Simulation summary

[r2SCAN+rVV10] InI(001) (Cmcm) on top of GaAs(110) (F-43m): work of separation per unit area = 0.520 J/m², shortest interfacial contact distance = 2.75 Å, interface dipole barrier = -0.668 eV
[r2SCAN+rVV10] Re(10-10) (P63/mmc) on top of SrNb2O6(101) (P21/c) (remark: this method failed a lab check: work of separation): work of separation per unit area = 1.65 J/m²
[r2SCAN+rVV10] PtS(110) (P42/mmc) on top of BiVO4(110) (C2/c), coincidence cell 3: work of separation per unit area = 0.745 J/m², shortest interfacial contact distance = 2.04 Å, interface dipole barrier = 1.82 eV
[r2SCAN+rVV10] Li3As(0001) (P63/mmc) on top of BiVO4(010) (C2/c): work of separation per unit area = 0.935 J/m², shortest interfacial contact distance = 1.84 Å, interface dipole barrier = -2.12 eV
[r2SCAN+rVV10] RbHgF3(100) (Pm-3m) on top of RbCaF3(100) (Pm-3m): work of separation per unit area = 0.996 J/m², shortest interfacial contact distance = 2.21 Å, interface dipole barrier = 0.306 eV
[r2SCAN+rVV10] Bi2Te2S(0001) (R-3m) on top of NaAlF4(010) (Cmcm): work of separation per unit area = 0.214 J/m², shortest interfacial contact distance = 3.28 Å, interface dipole barrier = 0.153 eV
[r2SCAN+rVV10] SiB3(110) (Imma) on top of AlGaAs2(100) (P-4m2) [zincblende (110)]: work of separation per unit area = 1.81 J/m², shortest interfacial contact distance = 2.11 Å, interface dipole barrier = -0.804 eV
[r2SCAN+rVV10] Ti2AlC(0001) (P63/mmc) on top of Hf2S(0001) (P63/mmc): work of separation per unit area = 4.00 J/m², shortest interfacial contact distance = 2.83 Å, contact potential Vc = 0.275 eV
[r2SCAN+rVV10] Fm-3m Pt(111) on P63/mmc Zr2N2S(0001) (remark: this method failed a lab check: work of separation): work of separation per unit area = 2.23 J/m²
[r2SCAN+rVV10] NdZn(110) (Pm-3m) on top of Mg3Nb6O11(11-20) (P-3m1) (remark: this method failed a lab check: work of separation): work of separation per unit area = 2.38 J/m²
[r2SCAN+rVV10] MoS2(0001) (P63/mmc) on top of LaAlO3(0001) (R-3c): work of separation per unit area = 0.381 J/m², shortest interfacial contact distance = 2.99 Å, interface dipole barrier = 0.0764 eV
[r2SCAN+rVV10] Mo(110) on W-ended WC(0001) (tungsten carbide structure): interface separation energy = 6.15 J/m², W_adh (upper limit 2 × metal surface energy) = 6.15 J/m², wetting angle = 34.5 °, film–substrate separation = 2.33 Å